Calculated properties

## cubic ZrNiCuAl in F-43m
GGA-PBEsol results
volume: 14.3 Å³ per atom

## trigonal CsInVCl6 (11-20) in P312, 13.0 Å thin film
r2SCAN+rVV10 results
remark: not the ground state
surface energy: 0.34 J/m²

## PtFeO2 in R-3m, (11-20) surface, 6.9 Å film
HSE06 results
calculated band gap: 0.00 eV

## Au4AgIn3Bi2 in P3m1, Mn substituting for Bi (11-fold site), 1 in 6
GGA-PBEsol results
density of states within about 0.4 eV of the Fermi level: 0.408 states/eV per atom
spin polarisation near the Fermi level: -7.29 %
net spin moment of the cell: 4.241 μB
largest spin moment on one atom: 3.793 μB

## tetragonal CoPt4 (110) in I4/m, 4.3 Å thin film
r²SCAN results
net moment: 0.80 μB per atom

## hexagonal UIrSn in P-62m
HSE06 results
net moment: 0.70 μB per atom

## tetragonal Cd2OS (110) in I-42d, 5.8 Å thin film
SevenNet-l3i5 (machine-learned potential) results
surface energy: 0.48 J/m²

## monoclinic ZrTi2Nb6 in C2/m
WC results
density of states within about 0.2 eV of the Fermi level: 1.660 states/eV per atom

## trigonal AlInSi2S6 in P312
DD-r2SCANH results
calculated band gap: 3.07 eV

## monoclinic LaY2AlC in P2/m, point defect Zr_{La}, 1 in every 6 substituted
r²SCAN results
density of states within about 0.4 eV of the Fermi level: 0.384 states/eV per atom

## tetragonal Ca2Cu4Si3P in P4mm, point defect Se_{P}, 1 in every 4 substituted
MACE-MPA-0 (machine-learned potential) results
substitution energy: -0.19 eV

## D03 Fe3Si, point defect In_{Si}, 12.5% In-doped
r²SCAN results
density of states within about 0.4 eV of the Fermi level: 0.762 states/eV per atom
spin polarisation near the Fermi level: -46.38 %
net spin moment of the cell: 54.09 μB
largest spin moment on one atom: 2.687 μB

## orthorhombic K3AuBr2 in Immm
HSE06 results
shear modulus (Hill average): 7.00 GPa
Young's modulus (Hill average): 17.74 GPa
Poisson's ratio (Hill average): 0.268
longitudinal speed of sound in a polycrystal: 2.531 km/s
transverse speed of sound in a polycrystal: 1.425 km/s
elastic Debye temperature: 140.3 K

## Ti5NbC3N3 in P3m1, neutral Ti vacancy (site 4 of 5), 48-atom cell
r²SCAN results
mean outward shift of the defect site's first shell of neighbours: 0.072 Å
largest shift of a host atom: 0.095 Å

## trigonal RbMgCrBr6 in P312
PBEsol+DMFT results
largest lasting moment of a d shell in the paramagnet: 3.163 μB
largest instantaneous moment of a d shell: 3.330 μB

## rhombohedral InBi2Se4 in R-3m
r2SCAN+D4+SOC results
volume: 27.9 Å³ per atom

## orthorhombic PtGaAl4 in Fddd, neutral point defect Al_{Ga}, 24-atom supercell, referenced to the pure elements
MACE-MPA-0 (machine-learned potential) results
defect formation energy: 0.52 eV

## RbBS2, (11-20)-oriented slab, ~8 Å thick, outermost Rb replaced by Na
sX-LDA results
calculated smallest direct gap: 3.513 eV

## tetragonal Au4Ag3Al (110) in P4/mmm, 6.3 Å thin film
GGA-PBEsol results
work function: 4.73 eV

## tetragonal Y2TaNbSi2 in P-4m2, neutral point defect Va_{Y}, 24-atom supercell, referenced to the pure elements
HSE06 results
remark: doubtful: it includes the strain energy of another functional's geometry
defect formation energy: 3.45 eV

## rhombohedral Li2YO6I in R-3
r²SCAN results
remark: doubtful
hole mass (harmonic mean over directions): 2.788 m_e

## tetragonal Mg2PtSn in P4/mmm
MACE-MPA-0 (machine-learned potential) results
energy of formation: -0.53 eV per atom

## monoclinic Ba2V2Ni2As3P in C2
r²SCAN results
energy of formation: -0.93 eV per atom

## TiGeO4 in Cmmm
SevenNet-0+D3(BJ) (machine-learned potential) results
volume: 10.1 Å³ per atom

## anti-NiAs-type NbN, point defect As_{Nb}, 1 in every 24 substituted
r²SCAN results
lattice constant a: 2.976 Å
lattice constant c: 5.589 Å
mean distance from the doped site to its 6 nearest neighbours: 2.334 Å
change in volume per atom: 0.635 %

## orthorhombic BaSr2Zn4 (100) in Immm, 4.4 Å thin film
GGA-PBEsol results
work function: 2.57 eV

## Co6Hf2ZrSi6 in C2/m, neutral Hf vacancy, 30-atom cell, from the pure elements
r²SCAN results
defect formation energy: 4.06 eV

## orthorhombic Nb2B3 in Cmcm, point defect Ni_{Nb} (12-fold site), 25% Ni-doped
r²SCAN results
density of states within about 0.4 eV of the Fermi level: 0.357 states/eV per atom

## HfZr2Se3Te3 in P3m1, neutral Te vacancy (site 2 of 3), 36-atom cell, from the pure elements
rVV10 results
defect formation energy: 2.81 eV

## rhombohedral BaNiCu2 in R3m
MS0 results
remark: doubtful: it includes the strain energy of another functional's geometry
energy of formation: 0.00 eV per atom

## ScZr7 in Immm, (100) surface, 7.8 Å film
HISS results
remark: doubtful: it includes the strain energy of another functional's geometry
surface energy: 2.01 J/m²

## LuAG (Lu3Al5O12), point defect Ti_{Lu}, 1 in every 12 substituted
r²SCAN results
net spin moment of the cell: 1 μB
largest spin moment on one atom: 0.831 μB